Simulation summary

CsAg2Zn2AsTe2 (P-4m2), face: (0 0 1) / r²SCAN+rVV10, with faces that a learned potential relaxed and DFT didn't / 5 nm particle formation energy from slabs optimized with a machine learning potential rather than DFT: -0.315 eV atom⁻¹
Ba8Sb5I (#82) / r²SCAN+rVV10 / average volume per atom: 41.1 Å³ per atom
Ta2Nb2W3As2 (#139) / r2SCAN / magnetic moment: 0.00 Bohr magnetons per atom
Ba3PbBi4O12 (#148) / r2SCAN / average volume per atom: 16.4 Å³ per atom